Simulation summary

compound & system & theory & remark & result \\
\hline
bare ruthenium(0001) & reaction HfCl4 → HfCl3* + Cl* at a full inhibitor layer of butylphosphonic acid (bound by BuPO3H2 → PC4H10O3* + ½ H2; 5.7 per nm²), 1.57 nm² cell & rev-vdW-DF2//r²SCAN+rVV10 & not checked against measurements; includes a rearrangement of the surface; the inhibitors move aside, over an unknown barrier; the reference layer relaxed to a lower form & reaction energy (from the separated reactants to the adsorbed products) -0.23 eV \\
adsorbate-free Mo(110) & reaction SiH3* → SiH2* + H* (further dissociation; following SiH4 → SiH3* + H*; the grafted Si is bonded to three Mo of the surface), 1.12 nm² cell & rev-vdW-DF2//r²SCAN+rVV10 & not checked against measurements & reaction energy -0.21 eV; reaction energy (to the product, at the best site found) -0.41 eV \\